DFT results

MgHg$_3$Se$_4$ (I$\bar{4}$2m) was studied in PET-MAD-S 1.6+D3(BJ) (machine-learned potential), where its lowest optical phonon at the zone centre (negative if imaginary) equals 18.44 cm⁻¹.

BaTa2Se6 (P-31m) was studied in SevenNet-l3i5 (machine-learned potential), where its lowest optical phonon at the zone centre (negative if imaginary) equals 29.55 cm⁻¹.

Within PBEsol, Co$_2$NiSi$_3$P$_6$ (C2) is found to have a bulk modulus of 120 GPa.

Within v2-sregTM, VAu (P4/nmm) (on the lattice of TiAu) is found to have a magnetic moment of 0.4 μB/atom.

Be$_4$Se$_3$O (P$\bar{4}$3m) (+2% uniaxial strain along [110]) was studied in LDA, where its static dielectric constant equals 10.

AgLiCdO$_2$ (P3m1) was studied in PBEsol, where its volume equals 13 Å³/atom.

Within r²SCAN, BaZnGa$_2$Al (I$\bar{4}$m2) (+1% uniaxial strain along [001]) is found to have a density of states within about 0.2 eV of the Fermi level of 0.317 states/eV per atom, an energy relative to the unstrained cell of 0.439 meV/atom and a uniaxial stress, positive in tension of 0.629 GPa.

Within r²SCAN, Na$_2$Pt$_2$P$_2$SO$_7$ (Cm) is found to have a calculated band gap of 2.3 eV.

SnGeSiO6 (P312) (-4.5% biaxial strain in the (0001) plane) was studied in HSE06 (remark: without LO-TO splitting), where its highest zone-center phonon equals 858 cm-1.

Within PET-OMAD-S (machine-learned potential), MgZr$_3$N (Pmmm) (-1.2% biaxial strain in the (100) plane) (remark: without LO-TO splitting) is found to have a highest zone-center phonon of 576 cm-1.

Within r²SCAN, Al$_2$GaSb$_3$ (R3) is found to have a lowest optical phonon at the zone centre (negative if imaginary) of 48.26 cm⁻¹.

Within rev-vdW-DF2, Hg$_3$S$_2$Se (C2/c) (remark: without LO-TO splitting) is found to have a highest zone-center phonon of 320 cm-1.

Ag$_7$Sn (Fm$\bar{3}$m) (+1% biaxial strain in the (111) plane) was studied in SevenNet-0 (machine-learned potential), where its energy relative to the unstrained cell equals 0.919 meV/atom and its mean in-plane stress, positive in tension equals 0.773 GPa.

Within r2SCAN+D3(BJ), GaBNAs (P-6m2) (+0.5% biaxial strain in the (0001) plane) is found to have a strain normal to the (0001) plane of -0.014 %.

Within PBEsol, Be2SSe (I-42d) is found to have a lowest optical phonon at the zone centre (negative if imaginary) of 156.7 cm⁻¹, a mean electronic relative permittivity of 5.799, a long-wavelength refractive index (mean over directions) of 2.408 and a birefringence (extraordinary less ordinary index) of 0.001.

SrBi2O4 (R-3m) (+4.5% uniaxial strain along [11-20]) was studied in rVV10, where its lattice constant c equals 29.39 Å, its density equals 6.830 g/cm³, its mean distance to the nearest neighbour equals 2.193 Å, its shortest distance from Sr to its first shell of neighbours equals 2.543 Å, its longest distance from Sr to its first shell of neighbours equals 2.608 Å and its mean transverse strain equals -2.120 %. In experiments on unstrained SrBi2O4 (C2/m), the density is 7.392 g/cm³ (from XRD lattice parameters).